Computed values

At the r²SCAN level, Zr segregated at the Σ9 (114)[1-10] symmetric tilt grain boundary in bcc Mo (substituting on the most compressed Mo site, one solute atom per 0.84 nm²) (remark: this method missed its lab check) shows a segregation energy from a substitutional site in bulk Mo (negative if bound) of 0.81 eV.